MgAl2SiO6 (R3); PBEsol; formation energy from the elements -2.98 eV/atom
Mn5Co6In (Cmmm); SevenNet-l3i5 (machine-learned potential); formation energy from the elements 0.04 eV/atom
CdSrSc4O8 (P-31m); PBEsol; formation energy from the elements -2.78 eV/atom
Ni2Ru7 (Immm); r2SCAN; formation energy from the elements 0.14 eV/atom